PBE gives CdO<sub>3</sub>Zn<sub>2</sub> (No. 156) (biaxially strained by +2% in the (0001) plane, cell otherwise fixed) a mean nearest-neighbor separation of 2.043 Å, a shortest Cd–neighbor distance in the first coordination shell of 2.185 Å and a longest Cd bond length in the first coordination shell of 2.258 Å.
PBE gives NbO<sub>8</sub>Sc<sub>2</sub>Ta (No. 3) an electron band mass of 2.00 m₀.
PBE+U predicts that F<sub>6</sub>Ni<sub>2</sub>Tl (No. 136) has a cell length a of 5.017 Å and a cell parameter along the c axis of 9.896 Å.
LDA gives In3AlP4 (I-43m) a formation enthalpy of 0.10 eV/atom.
PBE+D3(BJ) gives SnGe (R3m) a formation enthalpy of 0.09 eV/atom.
r2SCAN predicts that GeSi<sub>7</sub> (No. 8) (space group Cm before optimization) (remark: doubtful: it includes the strain energy of another functional's geometry) has a formation enthalpy of 0.01 eV/atom.
PET-OMat-S (machine-learned potential) gives GeSiTaTi (No. 31) a formation enthalpy of -0.33 eV/atom.
PBEsol predicts that BCoFe (No. 69) (+0.8% equibiaxial strain in (100)) has a calculated E<sub>gap</sub> of 0.00 eV.